{"compound": "SiOCH, modeled as methylated amorphous SiO2 with 2.8 Si-CH3 and 1.4 OH per nm²", "system": "Hf(NO3)4 adsorbed, cell footprint 1.45 nm², gas pressure set to 10 Pa", "method": "transition-state theory on rev-vdW-DF2//r²SCAN+rVV10", "remark": "not checked against measurements; one patch of a glass that a learned potential made; the slab may have a lower form", "log10 θ_mol,eq (fractional, non-reactive) at 250 °C": -8.5}